Simulation summary

| Formula | Space group | Case | experiment | Theory | Result |
|---|---|---|---|---|---|
| rhombohedral LaO6RuSr2 | #148 | - | - | MACE-MPA-0 (machine-learned potential) | lowest optical phonon at the zone centre (negative if imaginary) 90.81 cm⁻¹ |
| cubic LaNi2 | #227 | keeping the HfNi2 lattice | - | PET-OMat-S (machine-learned potential) | lowest optical phonon at the zone centre (negative if imaginary) 141.2 cm⁻¹ |
| orthorhombic Fe2PdPt | #65 | - | - | SevenNet-0 (machine-learned potential) | lowest optical phonon at the zone centre (negative if imaginary) -45.16 cm⁻¹ |
| cubic AlAs | - | -4.5% (110) biaxial strain, out-of-plane dimension fixed | unstrained AlAs (zincblende, F-43m): electronic permittivity = 8.16 | DFT-PBEsol | lowest optical phonon at the zone centre (negative if imaginary) 389.0 cm⁻¹; mean electronic relative permittivity 9.208 |
| orthorhombic HfO8Sn3 | #65 | - | - | DFT-PBE | lowest optical phonon at the zone centre (negative if imaginary) 99.11 cm⁻¹; mean electronic relative permittivity 4.597; long-wavelength refractive index (mean over directions) 2.144 |
| trigonal BeCdSSe | #156 | - | - | PET-MAD-S 1.6+D3(BJ) (machine-learned potential) | lowest optical phonon at the zone centre (negative if imaginary) 75.10 cm⁻¹ |
| GeS4Sb2 | - | isolated sheet | - | PET-OMat-S (machine-learned potential) | lowest optical phonon at the zone centre (negative if imaginary) 32.94 cm⁻¹ |
| trigonal ordered HfS0.5Se1.5 | #156 | -2% isotropic strain within the (0001) plane | - | PBE+D3(BJ) | lowest optical phonon at the zone centre (negative if imaginary) 24.64 cm⁻¹ |
| monoclinic C4SrZr | #12 | - | - | PET-OMat-S (machine-learned potential) | lowest optical phonon at the zone centre (negative if imaginary) 96.91 cm⁻¹ |
| monoclinic ordered Ge0.125Si0.875C | #6 | - | - | PET-OMAD-S+D3(BJ) (machine-learned potential) | lowest optical phonon at the zone centre (negative if imaginary) 154.3 cm⁻¹ |
| S2W | - | isolated sheet, ε_yy = +2%, other strain components zero, y in-plane and ⊥ shortest lattice vector | - | DFT-PBE | lowest optical phonon at the zone centre (negative if imaginary) 283.4 cm⁻¹ |
| cubic SrTiO3 | Pm-3m | +2.4% uniaxial strain along [110] | unstrained SrTiO3 (Pm-3m): electronic permittivity = 6.1 (from refractive index squared); unstrained SrTiO3 (cubic, Pm-3m): refractive index = 2.4082 (at 589 nm) | DFT-PBEsol | lowest optical phonon at the zone centre (negative if imaginary) -144.8 cm⁻¹; mean electronic relative permittivity 6.391; long-wavelength refractive index (mean over directions) 2.528 |
| cubic Ag2MnSn | #225 | - | - | SevenNet-l3i5 (machine-learned potential) | lowest optical phonon at the zone centre (negative if imaginary) 62.80 cm⁻¹ |
| orthorhombic ordered Si0.125Ge0.875 | #38 | - | - | PET-MAD-S 1.6 (machine-learned potential) | lowest optical phonon at the zone centre (negative if imaginary) 59.98 cm⁻¹ |
| h-ScN | P63/mmc | - | - | DFT-PBEsol | lowest optical phonon at the zone centre (negative if imaginary) 244.5 cm⁻¹ |
| trigonal Ge2Sc2Te5 | #164 | - | - | DFT (LDA) | lowest optical phonon at the zone centre (negative if imaginary) 38.68 cm⁻¹ |
| Y2Sc3N5 | R-3m | - | - | PET-OMat-S+D3(BJ) (machine-learned potential) | lowest optical phonon at the zone centre (negative if imaginary) 101.1 cm⁻¹ |
| orthorhombic SbSe5Ta | #63 | - | - | SevenNet-l3i5 (machine-learned potential) | lowest optical phonon at the zone centre (negative if imaginary) -87.50 cm⁻¹ |
| tetragonal Ag2Cd | #139 | -0.75% isotropic strain within the (001) plane | - | DFT-PBEsol | lowest optical phonon at the zone centre (negative if imaginary) 128.4 cm⁻¹ |
| tetragonal CuLaOS | #129 | - | - | PET-MAD-S 1.6 (machine-learned potential) | lowest optical phonon at the zone centre (negative if imaginary) 60.78 cm⁻¹ |
| hexagonal CdO3Zn2 | #186 | under uniaxial strain of +2.4% in the [0001] direction | - | DFT-PBEsol | lowest optical phonon at the zone centre (negative if imaginary) 30.77 cm⁻¹ |
| cubic ordered ZnTe0.75Se0.25 | #215 | - | - | PET-MAD-S 1.6 (machine-learned potential) | lowest optical phonon at the zone centre (negative if imaginary) 61.03 cm⁻¹ |
| PtPd3Ge4 | Pm | - | - | PET-OMat-S (machine-learned potential) | lowest optical phonon at the zone centre (negative if imaginary) 69.13 cm⁻¹ |
| trigonal AlN2Zr | #164 | - | - | PET-OMat-S (machine-learned potential) | lowest optical phonon at the zone centre (negative if imaginary) 146.4 cm⁻¹ |